{"formula": "amorphous InGaZnO₄ cooled from the melt at 3 K/ps", "case": "Zn atom (neighbours O at 1.90, 1.94, 1.98 and 2.06 Å; nearest metal Ga at 2.74 Å; 2.34 Å from the defect) at interstitial H (charge +1; as a hydroxyl; nearest metals Zn at 2.3 Å, Zn at 2.4 Å, Zn at 2.5 Å, Ga at 2.6 Å and In at 2.9 Å)", "xc": "LAK on r2SCAN geometries", "remark": "such values missed their lab check; a learned potential made the glass; includes a lasting rearrangement of the glass", "quadrupole coupling C_Q of ⁶⁷Zn [MHz]": 22.9, "field-gradient asymmetry η": 0.68}
{"formula": "a-InGaZnO (In:Ga:Zn = 2:1:3)", "case": "Zn atom (bonded to 5 O at 1.92 to 2.40 Å), quenched, defect-free, sample ID 6", "xc": "HSE06 on r2SCAN geometries", "remark": "such values missed their lab check; a learned potential made the glass; the sign means little, as η is near 1", "quadrupole coupling C_Q of ⁶⁷Zn [MHz]": -22.5}
{"formula": "amorphous In-Zn oxide (In:Zn = 1:2)", "case": "Zn atom (bonded to 4 O; 3.99 Å from the defect) at an O vacancy holding two H (charge +2; as one H on metal and a hydroxyl; the missing O was bonded to 2 In and 1 Zn; nearest metals Zn at 1.9 Å, In at 2.0 Å, In at 2.0 Å, In at 3.2 Å and Zn at 3.9 Å)", "xc": "LAK on r2SCAN geometries", "remark": "such values missed their lab check; a learned potential made the glass", "quadrupole coupling C_Q of ⁶⁷Zn [MHz]": 21.0}
{"formula": "non-crystalline In-Zn oxide of metal composition In:Zn = 1:5", "case": "Zn atom (bonded to 4 O; 3.10 Å from the defect) at interstitial H (charge -1; as H on metal; nearest metals Zn at 1.7 Å, Zn at 1.7 Å, Zn at 2.9 Å, Zn at 3.1 Å and Zn at 3.2 Å)", "xc": "r²SCAN", "remark": "such values missed their lab check; a learned potential made the glass; usually not the lowest form at this charge", "quadrupole coupling C_Q of ⁶⁷Zn [MHz]": 22.1, "field-gradient asymmetry η": 0.46}
{"formula": "a-InGaZnO (In:Ga:Zn = 1:2:1)", "case": "Zn atom (bonded to 4 O; 2.95 Å from the defect) at an O vacancy holding one H (charge +1; as H on metal; the missing O was bonded to 1 In and 2 Ga; nearest metals Ga at 1.8 Å, In at 2.3 Å, Zn at 2.8 Å, Zn at 2.8 Å and Zn at 3.1 Å)", "xc": "HSE06 on r2SCAN geometries", "remark": "such values missed their lab check; a learned potential made the glass", "quadrupole coupling C_Q of ⁶⁷Zn [MHz]": 18.3}
{"formula": "non-crystalline In-Zn oxide of metal composition In:Zn = 1:1", "case": "Zn atom (bonded to 4 O; 3.74 Å from the defect) at an O vacancy holding one H (charge +1; as H on metal; the missing O was bonded to 1 In and 2 Zn; nearest metals Zn at 1.7 Å, Zn at 1.9 Å, In at 2.2 Å, Zn at 3.3 Å and Zn at 3.5 Å)", "xc": "LAK on r2SCAN geometries", "remark": "such values missed their lab check; a learned potential made the glass", "quadrupole coupling C_Q of ⁶⁷Zn [MHz]": 22.0}
{"formula": "a-InGaZnO (In:Ga:Zn = 10:1:1)", "case": "Zn atom (bonded to 4 O at 1.94 to 2.09 Å), quenched, defect-free, sample ID 7", "xc": "r²SCAN", "remark": "such values missed their lab check; a learned potential made the glass", "quadrupole coupling C_Q of ⁶⁷Zn [MHz]": -18.5, "field-gradient asymmetry η": 0.86}
{"formula": "non-crystalline In-Zn oxide of metal composition In:Zn = 2:1", "case": "Zn atom (bonded to 4 O at 1.90 to 2.05 Å), quenched, defect-free, sample ID 5", "xc": "r²SCAN", "remark": "such values missed their lab check; a learned potential made the glass", "quadrupole coupling C_Q of ⁶⁷Zn [MHz]": -12.8, "field-gradient asymmetry η": 0.50}
{"formula": "a-InGaZnO (In:Ga:Zn = 3:2:1)", "case": "Zn atom (bonded to 4 O at 1.93 to 2.06 Å), quenched, defect-free, sample ID 4", "xc": "HSE06 on r2SCAN geometries", "remark": "such values missed their lab check; a learned potential made the glass", "quadrupole coupling C_Q of ⁶⁷Zn [MHz]": 22.1}
{"formula": "non-crystalline Ga-Zn oxide of metal composition Ga:Zn = 1:2", "case": "Zn atom (with a share of the trapped electrons; neighbours O at 1.92, 2.03 and 2.25 Å; nearest metal Ga at 2.37 Å; 2.36 Å from the defect) at interstitial H (charge -1; as a hydroxyl; nearest metals Zn at 2.3 Å, Zn at 2.4 Å, Zn at 2.4 Å, Zn at 2.7 Å and Ga at 2.9 Å)", "xc": "LAK on r2SCAN geometries", "remark": "such values missed their lab check; a learned potential made the glass; it may ionize in a larger cell; metals trap two of the electrons, and in HSE06 such forms are almost never as stable as charge +1; includes a lasting rearrangement of the glass", "quadrupole coupling C_Q of ⁶⁷Zn [MHz]": -26.7, "field-gradient asymmetry η": 0.74}
{"formula": "a-InGaZnO (In:Ga:Zn = 1:1:4)", "case": "Zn atom (bonded to 4 O; 3.88 Å from the defect) at interstitial H (charge -1; as a hydroxyl; nearest metals Zn at 2.3 Å, Zn at 2.7 Å, Zn at 2.7 Å, Ga at 2.8 Å and In at 2.8 Å)", "xc": "LAK on r2SCAN geometries", "remark": "such values missed their lab check; a learned potential made the glass; metals trap two of the electrons, and in HSE06 such forms are almost never as stable as charge +1; includes a lasting rearrangement of the glass", "quadrupole coupling C_Q of ⁶⁷Zn [MHz]": 21.9}
{"formula": "amorphous Ga-Zn oxide (Ga:Zn = 1:5)", "case": "Zn atom (bonded to 3 O; 3.53 Å from the defect) at an O vacancy holding two H (charge 0; as two H on metals; the missing O was bonded to 4 Zn; nearest metals Zn at 2.0 Å, Zn at 2.1 Å, Zn at 2.4 Å, Zn at 2.8 Å and Zn at 2.9 Å)", "xc": "r²SCAN", "remark": "such values missed their lab check; a learned potential made the glass; includes a lasting rearrangement of the glass", "quadrupole coupling C_Q of ⁶⁷Zn [MHz]": 51.3, "field-gradient asymmetry η": 0.18}